First-principles data

[PBEsol ΔSCF on r2SCAN geometries] sphalerite-type CdTe, hydrogen–hydrogen complex (Hᵢ–Hᵢ), charge 0, atom: Te with 4 Cd at 2.83 to 2.86 Å, 3.3 Å from the defect (remark: such values missed their lab check, which had only other elements): change in tellurium 3d binding energy from its perfect-crystal value = -0.03 eV